DFT results

Within DFT (r2SCAN), rhombohedral YScSe₂ in R3 is found to have an a of 10.52 Å and a c of 19.40 Å.
Within DFT (PBEsol), Pd_Rh (next to 6 Rh and 6 Ru) in trigonal Ru₃RhPt in P3m1 (25% Pd doping) is found to have a DOS within ~0.4 eV of E_F of 1.071 states/eV per atom.
Within SevenNet-l3i5 (machine-learned potential), rhombohedral Cs₂K₂CdAsP in R3m is found to have an enthalpy of formation of -0.40 eV atom⁻¹.
Within DFT (PBEsol), Si_Pt in L12 MnPt₃ in Pm3̄m (sublattice concentration 1/24) is found to have an a of 3.868 Å, an avg. dopant–NN distance (12 neighbors) of 2.701 Å and a change in cell volume per atom of -0.357 %.
an orthorhombic La₂FeGe₄(010) slab in Amm2 (8.7 Å thick film) was studied in DFT (PBEsol), where its nearest-neighbor distance averaged over all atoms equals 2.549 Å, its extent of the slab's atomic coordinates along the surface normal equals 6.956 Å and its separation of the closest pair of atoms equals 2.227 Å.
Within HSE06+D3(BJ), a vanadium dopant on a Ta site (site 2 of 2) in 4Hb-tantalum diselenide (25% V doping) (remark: doubtful) is found to have a spin polarization ratio near the Fermi energy of 23.45 % and a net spin magnetic moment per cell of 0.283 μB.
A (100) film of AuIn8Bi2 (about 8 Å thick (on the ordered crystal's own axes), with Ga for the outermost In) was studied in v2-sregTM, where its DOS within ~0.2 eV of E_F equals 0.516 states/eV per atom.
Within BEEF-vdW, Mn_Cu in 3R-copper indium oxide (sublattice concentration 1/7) is found to have a substitutional energy of -0.34 eV.
Within r2SCAN+D3(BJ)-ATM, Se substituting for Br in CsBeBr3 in R3m (1 in 27) is found to have a net spin magnetic moment per cell of 1 μB and a largest single-site spin moment (m_max) of 0.402 μB.
rhombohedral Au₂SnSb in R3m was studied in vdW-DF-cx, where its theoretical bandgap equals 0.00 eV.
cubic Nb₂AlMo in Fm3̄m was studied in MS1, where its DOS within ~0.4 eV of E_F equals 0.859 states/eV per atom.
tetragonal Hf₅TaFe₄ in P4/mmm was studied in DFT (r2SCAN), where its DOS within ~0.2 eV of E_F equals 0.421 states/eV per atom.
A sheet of Mg2SeI2 in P-3m1 (2 layers) was studied in HSE06+D3, where its electron affinity χ equals 3.29 eV.
Within DFT (r2SCAN), Al_Si (site 3 of 3) in tetragonal NbSi₇C₈ in P4̄m2 (sublattice concentration 1/14) is found to have an a of 6.277 Å, a c of 4.444 Å, an avg. dopant–NN distance (4 neighbors) of 1.986 Å and a change in cell volume per atom of 0.902 %.
Within DFT (PBEsol), Cu substituting for Sb in rhombohedral Sb in R-3m (1 in 32) is found to have a DOS within ~0.4 eV of E_F of 0.351 states/eV per atom.
Within SOGGA, a tetragonal Sr₂BiF₂(101) slab in I4/mmm (15.5 Å thick film) is found to have a DOS within ~0.2 eV of E_F of 0.101 states/eV per atom.